DFT results

Calculations on a Zr atom (bonded to 7 O at 2.03 to 2.80 Å; 4.9 Å into the amorphous Hf0.5Zr0.5O2 from the interface) in a stack of amorphous Hf0.5Zr0.5O2 on amorphous SiO2 with HSE06 ΔSCF (remark: atoms' shifts narrowly missed their lab check; one small model of the interface) yield a Zr 3d binding energy shift relative to the average inside the amorphous Hf0.5Zr0.5O2 of -0.26 eV. With PBEsol ΔSCF on r2SCAN geometries, we obtain for Al on Zr's site next to a vacancy of O in monoclinic ZrO2 [P21/c] (charge -1, on the O site with 4 Zr at 2.15 to 2.27 Å, atom: Zr with 6 O at 2.07 to 2.30 Å, 2.1 Å from the defect) (remark: such values missed their lab check, which had only other elements) a Zr 3d BE shift vs. pristine crystal of -1.12 eV. Calculations on a Zr atom (bonded to 6 O at 2.02 to 2.32 Å; 2.4 Å from the defect's centre; 5.0 Å into the amorphous ZrO2 from the interface) at an O vacancy (charge +1; spin moment 1 μB; 3.1 Å into the amorphous ZrO2 from the interface) in a stack of a-ZrO2 on a-Al2O3 with HSE06 ΔSCF (remark: atoms' shifts narrowly missed their lab check; one small model of the interface; the mean of any spin-split line; includes a wider rearrangement of the stack; includes a move of the unpaired electrons, which photoemission may not show) yield a Zr 3d chemical shift relative to the same atom in the absence of the defect of -0.34 eV. Calculations on interstitial O next to interstitial O in HfZrO4 [Pc] (polar orthorhombic phase, Hf and Zr in alternate (001) planes, charge +2, on the O site with 2 Hf at 2.04 to 2.13 Å and 1 Zr at 2.17 Å and the O site with 2 Zr at 2.04 to 2.16 Å and 1 Hf at 2.13 Å, atom: Zr with 8 O at 2.08 to 2.39 Å, 2.4 Å from the defect) with r2SCAN ΔSCF (remark: such values missed their lab check, which had only other elements) yield a Zr 3d BE shift vs. pristine crystal of 0.44 eV, an initial-state Zr 3d binding-energy shift with respect to the pristine crystal of 0.48 eV and a final-state relaxation contribution to the Zr 3d BE shift from the perfect-lattice value of -0.04 eV. With PBEsol ΔSCF on r2SCAN geometries, we obtain for a vacancy of O next to a vacancy of Si in ZrSiO4 [I41/amd] (charge -2, atom: Zr with 7 O at 1.97 to 2.31 Å, 2.4 Å from the defect) (remark: such values missed their lab check, which had only other elements) a Zr 3d BE shift vs. pristine crystal of -0.88 eV.